Computed values

Crystal & Space group & System & Method & Remark & Result \\
\hline
hydroxylated ($\bar{1}$11) surface of monoclinic HfO$_{2}$ with 2.3 terminal OH/nm² and 2.3 bridging OH/nm² & - & band of the antisymmetric Hf-O stretch of O bonded to three Hf (mixed with the bend of OH bonded to two Hf; skeletal bend at Hf bonded to seven O; one mode per cell) at the reacting site after the step O-HfCl3* + H2O → O-HfCl2(OH)* + HCl (earlier: HfCl4 binds at O-H and loses Cl as HCl), cell area 1.3 nm² & rev-vdW-DF2 & the product may have lower forms & mean length of the stretching bonds 2.018 Å \\
Mo & No. 229 & freestanding 2.9-nm-thick (110)-oriented thin film, 13 monolayers, 300 K, transport along [1$\bar{1}$$\bar{1}$], projected onto atomic spheres & DFT-r2SCAN & - & share of the ballistic conductance (layer 1 from the top) 12.1 %; share of the ballistic conductance (layer 2 from the top) 6.4 %; share of the ballistic conductance (layer 3 from the top) 6.9 %; share of the ballistic conductance (layer 4 from the top) 7.0 %; share of the ballistic conductance (layer 5 from the top) 6.9 %; share of the ballistic conductance (layer 6 from the top) 7.2 % \\
amorphous SiO$_{2}$ film surface with an areal OH density of 4.1/nm² & - & reaction O-H* + SiH3Me → O-SiH2Me* + H2 (SiH3Me = methylsilane), 1.45 nm² supercell & r2SCAN+rVV10 & not checked against measurements; one patch of a glass that a learned potential made; the slab has a lower form & reaction energy (from the separated reactants to the adsorbed products) -1.14 eV; reaction energy (from the separated reactants to the separated products) -1.10 eV; desorption energy of the gaseous product 0.04 eV \\
a-SiCN:H with 39 at.% H (modeled as Si$_{36}$N$_{22}$C$_{28}$H$_{54}$) & - & one HCl molecule, one amorphous cell, at the diffusion path's bottleneck, nearest atom 1.8 Å from its center in the gas-free matrix, minimum penetrant–matrix distance H–H 1.83 Å & transition-state theory on r2SCAN+rVV10 & not checked against measurements; the glass is a bond-switching model; may hold only below about 10^4 Pa; for the intact gas, which may also react with the glass; what the saddle joins is unconfirmed; the top is approximate, as no saddle converged; uncertain by an order of magnitude or more; a real film may be far more permeable & log10 of the permeability in mol/(m s Pa) (that cell's, dilute gas, 25 °C) -16.5 \\
gas-phase reaction Si(vinyl)F3 → SiF3 + vinyl & - & - & a collision-limit estimate on ωB97M-V//PBE0-D3(BJ) & not checked against measurements & log10 of an upper bound on the high-pressure rate constant in s⁻¹ (200 °C) -31.4; log10 of an upper bound on the high-pressure rate constant in s⁻¹ (300 °C) -22.6; log10 of an upper bound on the high-pressure rate constant in s⁻¹ (400 °C) -16.4 \\
isolated Co_ad on Cu(100) (biaxial tension, ε = 1.5%) & - & - & transition-state theory on RPBE with r2SCAN+rVV10's prefactor & not checked against measurements; the prefactor is assumed, and may be tenfold off & rate per path of exchange with a surface atom (25 °C) 1500 s⁻¹; rate per path of exchange with a surface atom (100 °C) 120000 s⁻¹; rate per path of exchange with a surface atom (250 °C) 1.7e+07 s⁻¹; rate per path of exchange with a surface atom (400 °C) 2.6e+08 s⁻¹ \\
V_O near the SiO$_{2}$/Si$_{3}$N$_{4}$ interface & - & 4.1 Å deep in a-SiO$_{2}$ from interface 2, bonded to 2 Si, for E$_{F}$ at the valence band edge of a-Si$_{3}$N$_{4}$ and O$_{2}$ molecules as the reservoir & DFT-HSE06 & one site in one model; not converged with the cell's size; not checked against measurements & formation energy (charge +2) 3.09 eV; formation energy (charge -1) 8.38 eV \\
low-density amorphous structure of InGaZnO$_{4}$ at 5.24 grams per cubic centimetre & - & Ga atom (neighbours O at 1.81, 1.83, 1.84 and 1.90 Å; nearest metal Zn at 2.74 Å), non-defective cell, melt-quench realization 4 & LAK ΔSCF on r2SCAN geometries & not checked against measurements; a learned potential made the glass & core-level Ga 2p binding-energy shift (relative to its element's mean in the defect-free film) -0.34 eV \\
non-crystalline In–Ga–Zn oxide with [In]:[Ga]:[Zn] = 2:1:3 & - & O atom (bonded to 4 In; 3.38 Å from the defect) at interstitial H (charge -1; as a hydroxyl; nearest metals Zn at 2.5 Å, Zn at 2.6 Å, In at 2.7 Å, In at 2.9 Å and Zn at 2.9 Å) & DFT-r2SCAN & such values missed their lab check; a learned potential made the glass; it may ionize in a larger cell; metals trap two of the electrons, and in HSE06 such forms are almost never as stable as charge +1; the sign means little, as η is near 1 & quadrupole coupling C_Q of ¹⁷O 1.00 MHz; field-gradient asymmetry η 0.91 \\
GaN (gallium nitride) & - & cadmium–vacancy defect pair (Cd$_\text{Ga}$–Va$_\text{N}$), net magnetization 0 μB (q = +2), 1 μB (q = +1) & DD-r2SCAN & one charge is never the lowest (negative U); such values missed their lab check & vertical emission energy if radiative (electron capture at charge +2) 1.87 eV; vertical photoionization energy (electron release from charge +1) 3.62 eV; vertical emission energy if radiative (hole capture at charge +1) 0.07 eV; vertical photoionization energy (hole release from charge +2) 1.82 eV \\
freestanding (112)-oriented tetragonal Hf$_{0.5}$Zr$_{0.5}$O$_{2}$ (P42/nmc) thin film with a thickness of 8 cation layers & - & Miller indices referred to a 3.6 × 3.6 × 5.2 Å cell, alternating Hf and Zr planes, 3 H$_{2}$O adsorbed per 37 Å² cell on each surface & LDA on r2SCAN+rVV10 geometries & the same calculation in r2SCAN+rVV10 missed its lab check; it may have no barrier to the lower form; only metastable & surface energy (mean of both faces, relative to the crystal and free H2O at 0 K) -0.5 J/m² \\
loss of one In atom from In(OSiH$_{3}$) to give SiH$_{3}$O in the gas phase & - & - & r2SCAN-D4//ωB97X-D3(BJ) & not checked against measurements & bond dissociation energy at 0 K 4.30 eV \\
threefold-coordinated Ge atom with one dangling bond and three Ge neighbours, near the interface between GeO$_{2}$ and Ge(001) & - & 1.5 Å into the Ge from interface 2, total charge 0, reaction: Ge• + HF → Ge-F + H & LC-ωPBE & one path at one site in one model; the released atom ends up bonded, not free; more than one step, with one saddle converged; not checked against measurements & energy of the transition state relative to the neutral dangling bond alone and HF in the gas 1.19 eV \\
gaseous Rh(C2H4)2⁺ & - & singlet, cation of: bis(ethylene)rhodium & ωB97M-V//ωB97X-D3(BJ) & a ground state's spin is unsure & electronic energy of the triplet relative to the singlet -0.07 eV \\
mono-Cl-terminated Ge(100)-(2×1) (one Cl bonded to each dimer atom) & - & etch step (*Ge)2GeCl2 + Cl(g) → (*Ge)GeCl3 + *Ge• (Cl• breaking the Ge-Ge back bond; once the site has reacted with 1 Cl2), 1.28 nm² surface cell & HSE06-D3(BJ)//r2SCAN+rVV10 with a ωB97M-V cluster correction & r2SCAN+rVV10 missed its lab check on barriers; includes the strain of a crowded layer; semilocal DFT tends to lower or remove radicals' barriers; the path was followed in a higher electronic state & activation barrier (from the adsorbed state) 0.22 eV; reverse barrier 2.24 eV \\
self-trapped holes (peroxide, charge state +2) in amorphous In-Ga-O (In:Ga = 1:2) & - & mean of sites at the valence band edge & HISS & a learned potential made the glass; not checked against measurements, and a related check on crystals missed & transition level below conduction band (+2/0) 2.23 eV; transition level above valence band (+2/0) 1.67 eV \\